| Formula | Space group | System | Theory | Remark | Formation energy [eV] |
|---|---|---|---|---|---|
| Fe4 Nb1 Pd1 | F-43m, #216 | Nb_{Pd}^{0} defect, 24-atom supercell, elemental reference states | r²SCAN | - | 0.5 |
| Cd6SSe2Te3 | Pmm2 | neutral Te-on-Se antisite, 24-atom cell, from the pure elements | LDA | doubtful: it includes the strain energy of another functional's geometry | 0.1 |
| Ba1 Cu1 Sn1 | P63/mmc, #194 | Sn_{i}^{0} defect, 24-atom supercell, elemental reference states | r²SCAN | doubtful: a label or description may not fit the structure that was computed | -0.4 |
| Co1 Fe1 Mn1 V1 | F-43m, #216 | Vac_{Co}^{0} defect, 32-atom supercell, elemental reference states | r²SCAN | doubtful | 2.7 |
| Al1 La2 Si1 | Pmc21, #26 | Al_{La}^{0} defect (7-fold site), 32-atom supercell, elemental reference states | HSE | doubtful: it includes the strain energy of another functional's geometry | 2.1 |
| Mo3 S4 Te4 W1 | Cm, #8 | V_{Te}^{0} defect (site 1 of 4), 24-atom supercell, elemental reference states | HSE | doubtful: it includes the strain energy of another functional's geometry | 2.4 |
| Al1 Ga2 In1 P4 | P1, #1 | V_{Ga}^{0} defect (site 2 of 2), 48-atom supercell, elemental reference states | r²SCAN | doubtful | 4.9 |
| B1 Ga1 La1 Ni3 | P-31m, #162 | Ga_{B}^{0} defect, 36-atom supercell, elemental reference states | r²SCAN | - | 1.1 |
| MoNi9Ga2 | P4/mmm | neutral Mo-on-Ga antisite, 48-atom cell, from the pure elements | GGA-PBEsol | - | 1.5 |
| Sb5 Sc6 Se1 | C2/m, #12 | V_{Sb}^{0} defect (site 1 of 3), 36-atom supercell, elemental reference states | r²SCAN | - | 3.4 |
| Ag2 Br6 Mo1 | - | Mo_{Ag}^{0} defect in a sheet, 36-atom supercell, elemental reference states | HSE | doubtful: it includes the strain energy of another functional's geometry | -2.0 |
| TlIn4I5 | Immm | neutral Cu interstitial, 30-atom cell, from the pure elements | r²SCAN+SOC | doubtful: it includes the strain energy of another functional's geometry | 2.1 |
| Ba2 Mg4 Sb1 Sn3 | P-4m2, #115 | Ba_{i}^{0} defect, 30-atom supercell, elemental reference states | GGA-PBEsol | - | 2.6 |
| ordered In0.5Al0.5P | Cm, #8 | F_{i}^{0} defect, 36-atom supercell, elemental reference states | vdW-DF3-opt2 | doubtful: it includes the strain energy of another functional's geometry | -2.3 |
| Al3 Ba1 Zn1 | I4mm, #107 | V_{Zn}^{0} defect, 45-atom supercell, elemental reference states | PET-MAD-S 1.6 (machine-learned potential) | - | 1.4 |
| ordered Ga0.125Al0.875N | Fmm2, #42 | V_{Al}^{0} defect (site 2 of 4), 48-atom supercell, elemental reference states | r²SCAN | - | 8.5 |
| HfTaPd6 | P63/mmc | neutral Ta vacancy, 48-atom cell, from the pure elements | r²SCAN | - | 1.2 |
| C7 Mo1 Ta6 | C2/m, #12 | V_{Ta}^{0} defect (site 1 of 3), 42-atom supercell, elemental reference states | PET-OMat-S (machine-learned potential) | - | 3.2 |
| Ba1 Bi1 Cu1 | P63/mmc, #194 | V_{Ba}^{0} defect, 24-atom supercell, elemental reference states | r²SCAN+SOC | - | 3.5 |
| ordered In0.25Ga0.75P | P-4m2, #115 | Ga_{In}^{0} defect, 32-atom supercell, elemental reference states | PET-MAD-S 1.6 (machine-learned potential) | - | -0.4 |
| Ba3 O9 Ta2 Ti1 | P-3m1, #164 | Ti_{Ta}^{0} defect, 45-atom supercell, elemental reference states | LDA | doubtful: it includes the strain energy of another functional's geometry | -1.1 |
| U2PtC2 | I4/mmm | neutral B interstitial, 25-atom cell, from the pure elements | SevenNet-l3i5 (machine-learned potential) | - | 0.2 |
| Pb4 Se2 Sn1 Te3 | Imm2, #44 | V_{Te}^{0} defect (site 3 of 3), 30-atom supercell, elemental reference states | r²SCAN | - | 2.2 |
| Ca2 Pd3 Zn1 | R-3m, #166 | Pd_{Zn}^{0} defect, 24-atom supercell, elemental reference states | HSE | doubtful: it includes the strain energy of another functional's geometry | 0.0 |
| Al1 F5 K1 Rb1 | Pmmm, #47 | V_{K}^{0} defect, 32-atom supercell, elemental reference states | GGA-PBEsol | - | 6.6 |
| Cu1 Ni9 Si2 | P4/mmm, #123 | V_{Cu}^{0} defect, 48-atom supercell, elemental reference states | GGA-PBEsol | - | 1.6 |
| MgSn2O5 | Cmc21 | neutral Sn vacancy (site 2 of 2), 32-atom cell, from the pure elements | HSE | - | 8.0 |
| Co1 Mn1 P6 | C2/m, #12 | V_{P}^{0} defect (site 2 of 4), 32-atom supercell, elemental reference states | MACE-MPA-0 (machine-learned potential) | - | 2.3 |
| Ni1 O8 Re2 | P-3m1, #164 | V_{Re}^{0} defect, 33-atom supercell, elemental reference states | r²SCAN+rVV10 | doubtful | 12.8 |
| In9 Mg1 Y2 | P4/mmm, #123 | V_{In}^{0} defect (site 1 of 4), 24-atom supercell, elemental reference states | r²SCAN | doubtful | 0.4 |
| ordered Ta0.5Nb0.5C | R3m, #160 | V_{C}^{0} defect (site 1 of 2), 28-atom supercell, elemental reference states | HSE | doubtful: it includes the strain energy of another functional's geometry | 1.9 |
| C2 In1 S1 Sc4 | P-6m2, #187 | S_{In}^{0} defect, 32-atom supercell, elemental reference states | r²SCAN | - | -1.2 |